First-principles data

DFT-r2SCAN predicts that the (100) facet of MgZr3N4 (I4/mmm) has an electron work function of 2.1 eV. RPBE predicts that the (111) facet of Pd4GeSb (Pnma) has an electron work function of 4.4 eV. evGW0 predicts that Ag2MgGeTe4 (I-42m) has a calculated VBM–CBM gap of 1.0 eV. DFT-r2SCAN predicts that the (310) surface of PbBi11F36 (C2) has a surface energy σ of 0.5 J/m^2.